compound, system, theory, remark, "energy of the transition state less that on the clean surface, both relative to the gas [eV]"
reaction chd* → cyclo[CH2CHCHCHCHCH]* + H* on Ir(111) precovered with 1.9 (Cp) per nm², "1.61 nm² cell, chd: 1,3-cyclohexadiene", optB88-vdW//rev-vdW-DF2, the same calculation in rev-vdW-DF2 missed its lab check on clean surfaces' barriers; the layer has a lower arrangement that the search missed; the clean surface's cell may differ in width, 0.50